Computed values

Crystal  Space group  Case  Theory  Remark  Result
a-InGaZnO (In:Ga:Zn = 4:1:1)  -  In atom (neighbours O at 2.12, 2.16, 2.19, 2.20 and 2.21 Å; H at 1.80 Å; nearest metal In at 2.96 Å; 1.8 Å from the defect) at an O vacancy holding two H (charge 0; as two H on metals; the missing O was bonded to 4 In; nearest metals In at 2.1 Å, In at 2.2 Å, In at 2.3 Å, In at 2.4 Å and Ga at 3.2 Å)  LAK ΔSCF on r²SCAN geometries  not checked against measurements; a learned potential made the glass  EB(In 3d) − ⟨EB(In 3d, defect-free film)⟩ -0.15 eV
tantalum nitride  P-62m, hexagonal  Fe hopping between interstitial positions  optB86b-vdW on r²SCAN geometries  not checked against measurements; a lower path may be missing  Em along [001] 1.58 eV; Em (3D), upper bound 2.35 eV
wurtzite aluminum nitride  P63mc, hexagonal  complex formed by an Al vacancy and Hf substituting for Al, charge -1, spin 1/2, about C1 symmetry, nucleus: N with 3 Al at 1.87 to 1.89 Å, with the most spin  r²SCAN on HSE06 geometries  -  ¹⁴N nuclear quadrupole coupling constant 5.15 MHz; spin density integrated over the atom's Voronoi cell 0.783 electrons
adsorbed Mn monomer at a type-B step (triangular microfacet) on Hf(0001)  -  -  r²SCAN+rVV10  this method missed its lab check on barriers; functionals disagree on its spin; the slab's magnetism may be an artefact  ledge diffusion barrier, hopping at the foot of the step 0.263 eV; activation energy for hopping down over the step edge, starting at the upper edge 1.003 eV; step-down diffusion barrier via atomic exchange, relative to the upper-edge site 0.634 eV
(100) germanium with a 2×1 dimer reconstruction and every dimer atom singly H-terminated  -  etch step (*Ge)2(*GeH)Ge• + CH3F(g) → (*Ge)2(*GeH)GeF + CH3(g) (the dangling bond taking F from CH3F), 1.28 nm² supercell  HSE06-D3(BJ)//r²SCAN+rVV10  this method missed its lab check on barriers; semilocal DFT tends to lower or remove radicals' barriers  energy barrier from the adsorbed reactants to the transition state 1.26 eV; TS energy relative to isolated reactants 1.06 eV; backward barrier from the surface-bound products 1.13 eV; overall activation barrier including desorption (largest uphill energy difference from any state to a later one) 1.26 eV
C  Fd-3m  Be on C's site next to a vacancy of C, net spin 2 μB at charge -2 and 1 μB at charge -3  DD-r²SCAN  an unsure charge correction; such values missed their lab check  relaxation energy in charge state -2, from the equilibrium geometry of charge state -3 0.17 eV; Huang–Rhys S of the final charge state -2 after a vertical transition at the geometry of charge state -3 2.6; effective harmonic phonon energy of the q = -2 potential energy curve in the -2/-3 configuration coordinate diagram 63 meV; relaxation energy in charge state -3, from the equilibrium geometry of charge state -2 0.17 eV; Huang–Rhys S of the final charge state -3 after a vertical transition at the geometry of charge state -2 2.8; effective harmonic phonon energy of the q = -3 potential energy curve in the -2/-3 configuration coordinate diagram 60 meV
Eu-doped tetragonal (P42/nmc) ZrO2 with Eu on 12.5% of cation sites and compensating vacancies on 3.12% of O sites  -  zero pressure, one Zr28Eu4O62 SQS  DFT-r2SCAN  the same calculation in r2SCAN+rVV10 missed its lab check; a more distorted form of the stress-free polar phase is lower  energy referenced to the polar Pca21 structure -45.8 meV per formula unit
Si-terminated TaSi2(10-12) surface covered by a layer of N atoms  -  N coverage of 9.8 atoms/nm²  rev-vdW-DF2  this method missed its lab check on pure metals; the layer reconstructs the surface, and other reconstructions may be lower  per-N average adsorption energy relative to gaseous NH3 minus 3/2 gaseous H2, negative if exothermic -0.13 eV
reaction Rh(cod)(Cp)* → Rh(Cp)* + cod* on Rh(111) precovered with 7.6 O per nm²  -  1.57 nm² cell, cod: 1,5-cyclooctadiene  harmonic transition-state theory on optB88-vdW//rev-vdW-DF2  the same calculation in rev-vdW-DF2 missed its lab check on clean surfaces' barriers; the layer has a lower arrangement that the search missed; the saddle has no imaginary mode on a rigid slab; the search may have missed a lower arrangement of the layer; DFT didn't follow the whole path; may be too fast, as any rise to the separated fragments isn't counted  log10(reaction probability per collision from the gas) at 300 °C, site blocking by the layer ignored -8.6
O vacancy near the amorphous SiO2/β-Ga2O3(-201) interface  -  1.0 Å into the β-Ga2O3 from interface 1, at a site bonded to 3 Ga + 1 Si  DFT-HSE06  one site in one model; a metastable level; this method missed its lab check; includes rebonding  vertical level above valence band of β-Ga2O3 (charge +1 to 0) 4.64 eV; reorganization energy in the final charge state, q = +1 → 0 1.23 eV; vertical level above valence band of β-Ga2O3 (charge 0 to +1) 1.59 eV; reorganization energy in the final charge state, q = 0 → +1 1.82 eV; ΔQ (+1/0) 14.9 amu^½ Å
ordered Hf0.5Zr0.5O2  Pc, monoclinic  complex formed by Y substituting for Zr and F substituting for O, polar orthorhombic phase, Hf and Zr in alternate (001) planes, charge +1, spin 1/2, on the O site with 1 Hf and 2 Zr at a mean 2.11 Å, about C1 symmetry, nucleus: Zr with 7 O at 1.99 to 2.27 Å, 3.11 Å from the atom with the most spin  DD-PBE0 on HSE06 geometries  a lower, rearranged state exists; the isotropic part lacks core polarization  ⁹¹Zr dipolar hyperfine term T (A∥ = a_iso + 2T) -0.32 MHz
cobalt monosilicide  P213, cubic  I bound to the Si vacancy, I with 7 Co and 6 Si neighbors  DFT-r2SCAN  -  energy quantum of the softest of the three localised iodine vibrations with the host held fixed 25 meV; second-lowest of the three local vibrational mode energies of I (host atoms fixed) 25 meV; highest I vibrational frequency ħω in the rigid-lattice approximation 28 meV